First-principles data

Crystal  System  Method  Remark  Increase in s-electron count within the atomic sphere relative to the same atom without the defect
amorphous mixed oxide of indium, gallium and zinc in the atomic proportions 4:2:3  In atom (with a share of the trapped electrons; neighbours O at 2.06, 2.21 and 2.24 Å; nearest metal In at 2.84 Å; 4.22 Å from the defect) at interstitial H (charge -1; as a hydroxyl; nearest metals Zn at 2.4 Å, In at 2.6 Å, In at 2.6 Å, In at 3.0 Å and In at 3.0 Å)  r2SCAN  a learned potential made the glass; it may ionize in a larger cell; metals trap two of the electrons, and in HSE06 such forms are almost never as stable as charge +1; includes a lasting rearrangement of the glass  0.22